DFT results

crystal, symmetry, case, functional, remark, result
Ga6Al2P3As5, No. 6, "neutral As vacancy (site 2 of 5), 32 atoms per supercell", DFT-r2SCAN, "doubtful: the moment doesn't fit the electron count, so bands are partly filled on this k-mesh", total magnetic moment per cell 0.555 μ_B; maximum local spin moment 0.112 μ_B
PbSnS2, -, "film with its surfaces parallel to the (10-10) planes, roughly 8 Å in thickness, corresponding to a {211} face of the cubic parent", N12-SX, -, ionization potential (IP) 4.45 eV
NaCrSe2, No. 164, "neutral Se self-interstitial, 36 atoms per supercell", DFT-HSE06, -, calculated maximum gap around the Fermi energy 1.439 eV; calculated gap between the highest occupied and lowest unoccupied levels 1.439 eV; total magnetic moment per cell 27 μ_B; maximum local spin moment 3.195 μ_B
Ba3SrSn2Te6, No. 1, -, DFT-HSE06, -, ΔEf -1.40 eV/atom
TiTaW2 (010), No. 44, 4.5-Å-thick slab, PBEsol+DMFT, -, largest persistent d-electron local moment in the paramagnet 0.188 μ_B; largest instantaneous d-electron local moment 1.606 μ_B; quasiparticle mass renormalization 1.070
PtCd4, I4/m, -, r2SCAN+D3(BJ), -, mean atomic volume 18.5 Å^3/atom
Sr2MgZn, -, "film with its surfaces parallel to the (110) planes, ~8 Å thick, outermost Mg replaced by Tl", DFT (LDA), -, vacuum work function 2.26 eV
BeHg4S5, I-4, -, DFT-PBEsol, -, ΔEf -0.34 eV/atom